Computed values

Q: What does r2SCAN shifted to the HSE06 gap give for CaSeO3 (P21/m)?
A: The onset of direct absorption at 1 per μm is 4.83 eV, the computed onset above band gap is 0.02 eV, the onset of direct absorption at 10 per μm is 5.38 eV, the direct absorption at 589 nm is 0.00 per μm and the efficiency of an ideal solar cell 0.5 μm thick by direct absorption is 0.0 %.

Task: estimate the r²SCAN result for Al4Au3MgY2 (P-4m2).
Answer: unscreened plasma energy of free electrons 5.13 eV, least unscreened plasma energy over polarisations 4.28 eV, lowest plasmon 13.95 eV, plasmonic quality −ε1/ε2 at 633 nm 0.01, sunlight absorbed by an opaque piece 40 % and daylight through a 10 nm film 33 %

Task: estimate the r2SCAN+rVV10 result for C6H4CrErNO6 (P212121).
Answer: mean Bader basin volume (N) 13.0 Å³, mean Bader basin volume (H) 6.0 Å³, mean Bader basin volume (Er) 12.3 Å³, mean Bader basin volume (Cr) 7.1 Å³, mean Bader basin volume (C) 9.7 Å³ and mean Bader basin volume (O) 15.4 Å³

Task: estimate the r2SCAN+rVV10 shifted to the HSE06 gap result for Ag2NaCsI4 (I222).
Answer: refractive index at 589 nm (along a) 2.08, refractive index at 589 nm (along b) 2.04 and refractive index at 589 nm (along c) 1.94